Calculations on the reaction MoOF3* + H2 → MoHOF2* + HF on non-crystalline HfO2 with 6.7 OH nm⁻², on which O-H* + MoOF4 → O-MoOF3* + HF has taken place (1.19 nm² cell, gas at 10 Pa) with transition-state theory on optB88-vdW//r²SCAN+rVV10 (remark: not checked against measurements; an unconfirmed saddle; one patch of a glass that a learned potential made; the precursor's own reaction is doubtful; with estimated vibrations) yield an Arrhenius activation energy referenced to the adsorbed state at 250 °C of 1.10 eV, a log10 of the first-order rate constant for reaction of the adsorbed species, in s⁻¹, at 250 °C of 1.4 and a log10 of the reactive sticking probability at 250 °C of -14.3.

Calculations on the reaction Ge-H* + Hf(NMe2)4 → Ge-Hf(NMe2)3* + HNMe2 (Hf(NMe2)4 = tetrakis(dimethylamido)hafnium) on Ge(100)-2×1:H, with a single H on every dimer atom (1.28 nm² cell) with HSE06-D3(BJ)//r²SCAN+rVV10 (remark: not checked against measurements) yield an energy change of reaction from isolated reactants to adsorbed products of -1.09 eV, a reaction energy from the separated reactants to the separated products of -0.75 eV and an energy of desorption of the volatile product of 0.33 eV.

With transition-state theory on r²SCAN+rVV10 (no better than guessing on published processes), we obtain for the initial uptake of dimethylbis(methylcyclopentadienyl)hafnium with no inhibitor on pristine Mo(110) compared to a-SiO2 with a surface OH density of 4.1 per nm² (precursor at 10 Pa) (remark: this method missed its lab check on sticking probabilities; first steps on ideal surfaces, not a film's selectivity; one patch of a glass that a learned potential made; the slab has a lower form; this approach missed its lab check on selectivity; uptake on Mo(110) may be too high) a decadic logarithm of the uptake rate ratio r(Mo(110))/r(SiO2) at 150 °C of 0.7, a decadic logarithm of the uptake rate ratio r(Mo(110))/r(SiO2) at 250 °C of 1.7 and a decadic logarithm of the uptake rate ratio r(Mo(110))/r(SiO2) at 350 °C of 2.4.

Calculations on the reaction ZrCp(NMe2)3 → C11H22N3Zr* + H* (by C-H scission; ZrCp(NMe2)3 = (cyclopentadienyl)tris(dimethylamido)zirconium) at a full inhibitor layer of aniline (bound by aniline → C6H6N* + ½ H2; 2.7 per nm²), less one molecule per cell, on clean (110) surface of tungsten (1.48 nm² cell) with optB88-vdW//r²SCAN+rVV10 (remark: not checked against measurements) yield a transition-state level, with the zero of energy at the separated reactants of -0.66 eV, an activation barrier from the adsorbed state of 0.76 eV, a TS energy on the inhibited surface relative to that on the uninhibited surface, each at its best site of 2.15 eV and an energy change of reaction from isolated reactants to adsorbed products of -1.55 eV.

Calculations on (cyclopentadienyl)tris(dimethylamido)hafnium adsorbed on a full inhibitor layer of octylphosphonic acid (bound by OctPO3H2 + OH* → PC8H18O3* + H2O; 4.1 per nm²), less one molecule per cell, on a-SiO2 (4.1 OH/nm²) (1.45 nm² cell, gas at 10 Pa) with transition-state theory on rev-vdW-DF2//r²SCAN+rVV10 (remark: not checked against measurements; one patch of a glass that a learned potential made; the reference layer relaxed to a lower form; the slab has a lower form; with estimated vibrations) yield a log₁₀ of the equilibrium fractional surface coverage of the undissociated molecule at 250 °C, reactions excluded of -8.6.

Calculations on the reaction O-H* + SiHCl3 → O-SiHCl2* + HCl on a-Al2O3 (7.2 OH/nm²) (1.11 nm² cell) with optB88-vdW//r²SCAN+rVV10 (remark: r2SCAN+rVV10 missed its lab check on barriers; a lower path may exist; an adduct forms first, over the path's highest saddle; one patch of a glass that a learned potential made; the slab has a lower form) yield a transition-state energy of an earlier step on adsorption (relative to the separated reactants) of -0.46 eV.

Calculations on the reaction RuO4 → RuO3* + O* at a full inhibitor layer of butanoic acid (bound by nPrCOOH → C4H7O2* + ½ H2; 6.3 per nm²) on clean (0001) surface of ruthenium (1.57 nm² cell, gas at 10 Pa) with transition-state theory on rev-vdW-DF2//r²SCAN+rVV10 (remark: not checked against measurements; from a constrained structure, not a true saddle; the adsorbed precursor is ionized, so this holds only at about one per cell; the inhibitors move aside, over an unknown barrier; the rate leaves out the wait in a deeper state, so may be far too fast; the top may be a constrained point on the way into the layer; with estimated vibrations) yield a common logarithm of the net per-site reaction rate in s⁻¹ at 150 °C, competition from other reactions ignored of -23.7, a common logarithm of the net per-site reaction rate in s⁻¹ at 250 °C, competition from other reactions ignored of -19.1 and a common logarithm of the net per-site reaction rate in s⁻¹ at 350 °C, competition from other reactions ignored of -15.9.

Calculations on MoCl5 adsorbed on a full inhibitor layer of 1,3-diisopropylimidazol-2-ylidene (bound by IiPr → C9H15N2* + ½ H2; 2.0 per nm²) on bare Mo(110) (1.54 nm² cell) with r²SCAN+rVV10 (remark: not checked against measurements; the adsorbed precursor is ionized, so this holds only at about one per cell; the reference layer relaxed to a lower form) yield an energy change on adsorption of the intact molecule (negative if bound) of -2.66 eV.

With transition-state theory on rev-vdW-DF2//r²SCAN+rVV10, we obtain for the reaction Ru(EtCp)2 → Ru(EtCp)* + EtCp* (Ru(EtCp)2 = bis(ethylcyclopentadienyl)ruthenium) on clean (111) surface of iridium (1.02 nm² cell, gas at 10 Pa) (remark: this method missed its lab check on sticking probabilities; a higher saddle may lie on the way; crowded by its periodic images; the adsorbed molecule has a nearly broken bond) a common logarithm of the net per-site reaction rate in s⁻¹ at 150 °C, competition from other reactions ignored of 4.1, a common logarithm of the net per-site reaction rate in s⁻¹ at 250 °C, competition from other reactions ignored of 4.0, a common logarithm of the net per-site reaction rate in s⁻¹ at 350 °C, competition from other reactions ignored of 3.7 and a common logarithm of the net per-site reaction rate in s⁻¹ at 450 °C, competition from other reactions ignored of 3.4.

With transition-state theory on optB88-vdW//r²SCAN+rVV10, we obtain for tris(methylcyclopentadienyl)yttrium adsorbed on a full inhibitor layer of aniline (bound by aniline → C6H6N* + ½ H2; 4.5 per nm²), less one molecule per cell, on bare TiN(100) (1.78 nm² cell) (remark: not checked against measurements; with estimated vibrations) an Arrhenius Ea for molecular desorption at 250 °C of 0.92 eV, a log10 of the molecular desorption rate constant in s⁻¹ at 150 °C of 7.3, a log10 of the molecular desorption rate constant in s⁻¹ at 250 °C of 9.4 and a log10 of the molecular desorption rate constant in s⁻¹ at 350 °C of 10.8.

With r²SCAN+rVV10, we obtain for the reaction SiMe2(NMe2)2 → C6H17N2Si* + H* (by C-H scission, with the H going to the surface's N; SiMe2(NMe2)2 = bis(dimethylamino)dimethylsilane) on clean c-TaN(100), distorted (1.54 nm² cell) (remark: a structure isn't fully relaxed; the ideal slab's distortion is peculiar to this cell) a dTS(H–N) of the bond formed in the reaction of 1.35 angstrom, a C–H separation at the saddle point for the bond that breaks of 1.50 angstrom and a lower bound on the imaginary frequency along the reaction coordinate at the transition state of 1460 cm^-1.

With transition-state theory on r²SCAN+rVV10, we obtain for the reaction O-[C6H11]* + MoO2Cl2 → O-MoOCl2(O[C6H11])* at a full inhibitor layer of 3-hexyne (bound by hexyne + H* → C6H11*; 2.8 per nm²) on OH-covered wurtzite CoO(0001) (5.7 bridging OH/nm²) as a model for the native oxide on Co (1.40 nm² cell, gas at 10 Pa) (remark: not checked against measurements; an unconfirmed saddle; its electronic state is in doubt; the product can fall back, so it assumes a further step that takes 1 s; with estimated vibrations) a common logarithm of the net per-site reaction rate in s⁻¹ at 250 °C, competition from other reactions ignored of -9.5, a common logarithm of the net per-site reaction rate in s⁻¹ at 400 °C, competition from other reactions ignored of -10.3 and a common logarithm of the net per-site reaction rate in s⁻¹ at 550 °C, competition from other reactions ignored of -10.8.

With r²SCAN+rVV10, we obtain for the reaction C4H9S* + H2O → BuSH + OH* at a full inhibitor layer of butanethiol (bound by BuSH + OH* → C4H9S* + H2O; 4.1 per nm²) on amorphous MoO3 with 4.1 OH/nm² (model of the native oxide on Mo) (1.46 nm² cell) (remark: this method missed its lab check on layers' densities and losses; one patch of a glass that a learned potential made) a reaction energy from the separated reactants to the separated products of 0.20 eV.

With transition-state theory on optB88-vdW//r²SCAN+rVV10, we obtain for the reaction [C6H5O]* + Hf(NMe2)4 → NMe2* + [C6H5O]Hf(NMe2)3 (Hf(NMe2)4 = tetrakis(dimethylamido)hafnium) at a full inhibitor layer of phenol (bound by phenol → C6H5O* + H*; 1.7 per nm²) on amorphous Si3N4 with 4.3 NH2 and 4.3 NH per 100 Å² of surface (1.16 nm² cell, gas at 10 Pa) (remark: not checked against measurements; from a constrained structure, not a true saddle; its edge-sharing tetrahedra may be unusually reactive; one patch of a glass that a learned potential made; the slab has a lower form; with estimated vibrations) a log10 of the first-order rate constant for reaction of the adsorbed species, in s⁻¹, at 250 °C of -8.8.

With r²SCAN+rVV10, we obtain for the reaction C4H7O* → C4H6O + H* at a full inhibitor layer of butanal (bound by butanal → C4H7O* + ½ H2; 5.4 per nm²) on clean (111) surface of platinum (1.67 nm² cell) (remark: the reference surface relaxed to a lower form) a C–H separation at the saddle point for the bond that breaks of 1.51 angstrom, a C–Pt separation at the saddle point for the bond that breaks of 1.97 angstrom, a lower bound on the imaginary frequency along the reaction coordinate at the transition state of 942 cm^-1 and a zero-point energy change from the reactant state to the transition state of -0.17 eV.

Calculations on the reaction Ru(EtCp)2 → Ru(EtCp)* + EtCp* (Ru(EtCp)2 = bis(ethylcyclopentadienyl)ruthenium) at a full inhibitor layer of aniline (bound by aniline + OH* → C6H6N* + H2O; 4.9 per nm²), less one molecule per cell, on wurtzite ZnO(0001) surface hydroxylated with 5.6 OH/nm² at bridging sites (1.44 nm² cell, gas at 10 Pa) with transition-state theory on rev-vdW-DF2//r²SCAN+rVV10 (remark: not checked against measurements; a structure isn't fully relaxed; a surface atom is drawn up, over an unknown barrier; from a constrained structure, not a true saddle; the polar slab has an unscreened field; with estimated vibrations) yield a log10 of the first-order rate constant for reaction of the adsorbed species, in s⁻¹, at 250 °C of -70.3.